AuSb₂F₁₂ (P1̄), (100) slab, outermost layer F, subsurface 2 F, from the bulk band edges by HSE06 => ionization energy 10.48 eV
MgCd₃O₄ (P4̄3m), (100) slab, outermost layer a half layer of Cd, subsurface 2 O, from the bulk band edges by r²SCAN => electron affinity 4.49 eV
CdS₁₋ₓSeₓ (x = 0.25) (P6₃mc), random substitutional alloy by r2SCAN+rVV10 => formation energy -0.77 eV/atom
OsTe₂ (Pnnm), V(Os) center by HSE06 (remark: further charges may be stable) => transition level above valence band (0/-1) 0.31 eV, transition level below conduction band (0/-1) 0.81 eV, transition level above valence band (-1/-2) 0.54 eV, transition level below conduction band (-1/-2) 0.59 eV
Ag₄SiO₄ (P4₂/n), P(Si) center by HSE06 (remark: further charges may be stable) => transition level above valence band (+1/0) 1.71 eV, transition level below conduction band (+1/0) 0.14 eV
Al₄SnSe₇ (Pc), Se(Al) center, at (0, 0.06, 0) on Wyckoff site 2a, growth optimized to form this defect by r2SCAN+rVV10 with HSE06 band edges => formation energy with Fermi level in mid gap 1.97 eV
Be₂GeSiP₄ (I4̄), C(P) center by r2SCAN with HSE06 band edges => transition level above valence band (0/-1) 0.06 eV, transition level below conduction band (0/-1) 1.52 eV
Tb3WO6(BO3) (P63), Si on B's site by r2SCAN with HSE06 band edges => zero phonon line (hole capture at charge 0) 4.00 eV, relaxation energy (hole capture at charge 0) 1.64 eV, mean phonon energy (hole capture at charge 0) 85 meV, lower bound on the Huang Rhys factor (hole capture at charge 0) 19.3, classical barrier to nonradiative capture (hole capture at charge 0) 0.85 eV, emission peak if radiative (hole capture at charge 0) 2.36 eV
Sc₂W₃O₁₂ (Pbcn), Mg(Sc) center, growth conditions giving the lowest defect formation energy by r2SCAN with HSE06 band edges => formation energy with Fermi level in mid gap 0.86 eV
monoclinic ZrO₂, Al(Zr)–Ge(Zr) by PBE0 (remark: the host may rearrange around Al_Zr–Ge_Zr(+2); the host may rearrange around Al_Zr(+1)) => binding energy (positive if they attract) (Al_Zr(+1) + Ge_Zr(+1) → Al_Zr–Ge_Zr(+2)) 0.41 eV
HfSiO₄ (I4₁/amd), B(Si)–P(Si) by r²SCAN => binding energy (positive if they attract) (B_Si(+1) + P_Si(+1) → B_Si–P_Si(+2)) -0.24 eV, binding energy (positive if they attract) (B_Si(0) + P_Si(+1) → B_Si–P_Si(+1)) 0.01 eV, binding energy (positive if they attract) (B_Si(-1) + P_Si(+1) → B_Si–P_Si(0)) 0.27 eV, binding energy (positive if they attract) (B_Si(-1) + P_Si(-1) → B_Si–P_Si(-2)) -0.22 eV
wurtzite BeTe (P63mc), (10-10) surface, ending in BeTe over BeTe, from the bulk band edges by r²SCAN => ionization energy 5.33 eV
LaYCu₂Si₂ (P3̄m1), (101̄2) slab, outermost layer Si, subsurface Cu by r²SCAN => tensile surface stress averaged over directions 1.3 N/m
YInF₆ (Fm3̄m), V(F) center, growth conditions giving the lowest defect formation energy by r2SCAN with HSE06 band edges => formation energy with Fermi level at valence band top (charge +1) -3.88 eV, formation energy with Fermi level at valence band top (charge 0) 2.00 eV, formation energy with Fermi level at valence band top (charge -1) 8.30 eV
Y3ZnN (Pm-3m), (110) surface, ending in half a plane of Y over YZnN by r²SCAN => outer atoms move out from slab middle (Y) -0.50 Å
TiRu₇O₁₆ (Immm), V(Ti)× center, Ti-rich limit by r²SCAN => unrelaxed formation energy 11.75 eV, change of net moment -0.4 μB
SrFe₃(P₂O₇)₂ (P2₁/c), (100) slab, outermost layer a half layer of FeO₂, subsurface O, from the bulk band edges by r2SCAN+U => ionization energy 6.45 eV
Y4Ti3GeO14 (R-3m), V on Ti's site by HSE06 => transition level above valence band (+1/0) 1.75 eV, transition level below conduction band (+1/0) 2.74 eV, transition level above valence band (0/-1) 2.78 eV, transition level below conduction band (0/-1) 1.71 eV
NbS₂ (R3̄m), (011̄8) slab, outermost layer S (out of NbS₂), subsurface NbS (out of NbS₂) and NbS₂ by r2SCAN+rVV10 => work function 5.56 eV
BaWTeO₅F₂ (P2₁/c), Cl(O) center, Wyckoff 4e, x = 0.27, y = 0.74, z = 0.77 by r2SCAN with HSE06 band edges => transition level above valence band (+1/0) 2.98 eV, transition level below conduction band (+1/0) 1.56 eV, transition level above valence band (0/-1) 4.43 eV, transition level below conduction band (0/-1) 0.10 eV
AgCd₂InSe₄ (I4̄2m), indium-site vanadium by r2SCAN+rVV10 with HSE06 band edges => emission width at 300 K (electron capture at charge +1) 0.26 eV
ErPdSn (P6̄2m), (101̄0) slab, outermost layer Sn, subsurface Pd and, on the other side, outermost layer ErPdSn, subsurface Sn by r²SCAN => mean surface energy 1.28 J/m², mean tensile surface stress averaged over directions 1.4 N/m
ZnInGaO₄ (R3m), Co(Zn) center by r2SCAN with HSE06 band edges => transition level above valence band (+2/+1) 0.79 eV, transition level below conduction band (+2/+1) 2.22 eV, transition level above valence band (+1/0) 1.98 eV, transition level below conduction band (+1/0) 1.03 eV
CaB₄O₇ (Pmn2₁), Dy(Ca) center by r2SCAN with HSE06 band edges => unpaired electrons outside 4f shells (charge +1) 0.00, unpaired electrons outside 4f shells (charge -1) 0.00, unpaired electrons outside 4f shells (charge -2) 1
CuCdAlTe3 (Cm), Cu vacancy by r2SCAN+rVV10 with HSE06 band edges => transition level above valence band (0/-1) 0.04 eV, transition level below conduction band (0/-1) 1.47 eV
YSc₂In₃Se₆ (C2/m), Zr(Sc) center by r2SCAN+rVV10 with HSE06 band edges => zero phonon line (electron capture at charge +1) 0.43 eV, relaxation energy (electron capture at charge +1) 0.14 eV, emission peak if radiative (electron capture at charge +1) 0.28 eV, emission width at 300 K (electron capture at charge +1) 0.20 eV
Y₅Ge₂O₁₂ (C2/m), V(Y)× center, Wyckoff position 4i (0.31, 0, 0.66), Y-rich limit by r²SCAN => unrelaxed formation energy 15.53 eV
BaSnF₆ (R3̄), Ni(Sn) center by r2SCAN with HSE06 band edges => zero phonon line (hole capture at charge -1) 4.04 eV, relaxation energy (hole capture at charge -1) 1.69 eV, mean phonon energy (hole capture at charge -1) 44 meV, lower bound on the Huang Rhys factor (hole capture at charge -1) 38.7, classical barrier to nonradiative capture (hole capture at charge -1) 0.82 eV, emission peak if radiative (hole capture at charge -1) 2.35 eV
Y₂Ti₂Ge₂N (I4/mmm), (001) slab, outermost layer Y, subsurface Ge by r²SCAN => moment within spheres of topmost atoms (Ti) 0.21 μB
Sr₃MnN₃ (P6₃/m), (101̄0) slab, outermost layer Sr, subsurface N and Sr by r²SCAN => work function 2.52 eV
Ge, Al(Ge)–N(Ge) by HSE06 => binding energy (positive if they attract) (Fermi level at the valence band's top) 1.28 eV, binding energy (positive if they attract) (Fermi level at mid-gap) 1.22 eV, binding energy (positive if they attract) (Fermi level at the conduction band's bottom) 0.90 eV, binding energy (positive if they attract) (between neutral defects) 1.59 eV
Ag2In2SeS3 (C2), (110) surface, ending in Ag over S, from the bulk band edges by r2SCAN+rVV10 => electron affinity 4.94 eV